1. BaI2 (Fm-3m): PET-MAD-S 1.6 (machine-learned potential) shear modulus (Hill average) 6.55 GPa, Young's modulus (Hill average) 17.82 GPa, elastic constant C11 38.66 GPa, elastic constant C12 12.68 GPa, elastic constant C44 3.98 GPa, Poisson's ratio (Hill average) 0.361
2. double perovskite Ba2ScSbO6: DFT-PBE shear modulus (Hill average) 88.85 GPa, Young's modulus (Hill average) 218.9 GPa
3. ordered InSb0.75P0.25 (P-43m): DFT-PBEsol shear modulus (Hill average) 22.63 GPa, Young's modulus (Hill average) 58.60 GPa, elastic constant C11 68.05 GPa, elastic constant C12 37.27 GPa, elastic constant C44 29.32 GPa
4. Co10NiAg (P3m1): EAM (force field) shear modulus (Hill average) 58.20 GPa, Young's modulus (Hill average) 156.6 GPa, elastic constant C11 242.5 GPa, elastic constant C12 143.8 GPa, elastic constant C13 110.9 GPa, elastic constant C33 304.0 GPa
5. TaRuS4 (P21/c): MACE-MPA-0 (machine-learned potential) shear modulus (Hill average) 60.94 GPa, Young's modulus (Hill average) 160.3 GPa, Poisson's ratio (Hill average) 0.315, longitudinal speed of sound in a polycrystal 5.782 km/s, transverse speed of sound in a polycrystal 3.003 km/s, elastic Debye temperature 390.7 K
6. Cr3Fe3Ga2C2 (P-4m2): MACE-MPA-0 (machine-learned potential) shear modulus (Hill average) 85.46 GPa, Young's modulus (Hill average) 218.2 GPa, elastic constant C11 311.4 GPa, elastic constant C12 102.0 GPa, elastic constant C13 82.72 GPa, elastic constant C33 306.4 GPa
7. CaMnSb2 (I4/mmm): PET-OMat-S (machine-learned potential) (remark: not the ground state) shear modulus (Hill average) 19.31 GPa, Young's modulus (Hill average) 48.36 GPa, elastic constant C11 71.31 GPa, elastic constant C12 22.87 GPa, elastic constant C13 19.09 GPa, elastic constant C33 40.19 GPa
8. K2SrC2O6 (R-3m): MACE-MPA-0 (machine-learned potential) shear modulus (Hill average) 19.72 GPa, Young's modulus (Hill average) 50.73 GPa, elastic constant C11 100.4 GPa, elastic constant C12 37.21 GPa, elastic constant C13 20.72 GPa, elastic constant C33 40.80 GPa
9. Fe3Co5B4 (Amm2): PET-OMat-S (machine-learned potential) shear modulus (Hill average) 123.1 GPa, Young's modulus (Hill average) 315.8 GPa
10. Nb8Ni2GaSi (P422): PET-OMat-S (machine-learned potential) shear modulus (Hill average) 79.26 GPa, Young's modulus (Hill average) 206.9 GPa, elastic constant C11 266.6 GPa, elastic constant C12 133.1 GPa, elastic constant C13 130.4 GPa, elastic constant C33 269.8 GPa
11. Hg2CdSTe2 (Imm2): Stillinger-Weber (force field) shear modulus (Hill average) 18.49 GPa, Young's modulus (Hill average) 49.10 GPa, Poisson's ratio (Hill average) 0.328, longitudinal speed of sound in a polycrystal 3.154 km/s, transverse speed of sound in a polycrystal 1.597 km/s, elastic Debye temperature 170.5 K
12. NbMo3C2N2 (Pmm2): PET-MAD-S 1.6 (machine-learned potential) shear modulus (Hill average) 167.7 GPa, Young's modulus (Hill average) 416.8 GPa
13. ordered Sn0.5Ge0.25Si0.25 (P-4m2): GFN1-xTB (tight binding) shear modulus (Hill average) 15.83 GPa, Young's modulus (Hill average) 43.96 GPa, elastic constant C11 82.78 GPa, elastic constant C12 60.32 GPa, elastic constant C13 55.31 GPa, elastic constant C33 84.05 GPa
14. CuCo3PtNi3 (P-4m2): MACE-MPA-0 (machine-learned potential) shear modulus (Hill average) 103.2 GPa, Young's modulus (Hill average) 264.6 GPa, elastic constant C11 295.3 GPa, elastic constant C12 145.9 GPa, elastic constant C13 160.9 GPa, elastic constant C33 297.1 GPa
15. ordered Ga0.5Al0.5As (P-4m2), on the lattice of GaAlP2: DFT-PBEsol shear modulus (Hill average) 41.45 GPa, Young's modulus (Hill average) 111.0 GPa, elastic constant C11 181.5 GPa, elastic constant C12 67.23 GPa, elastic constant C13 97.46 GPa
16. Hf2Ti3NbN6 (C2/m): PET-MAD-S 1.6 (machine-learned potential) shear modulus (Hill average) 135.2 GPa, Young's modulus (Hill average) 341.8 GPa, Poisson's ratio (Hill average) 0.263, longitudinal speed of sound in a polycrystal 6.867 km/s, transverse speed of sound in a polycrystal 3.892 km/s, elastic Debye temperature 588.4 K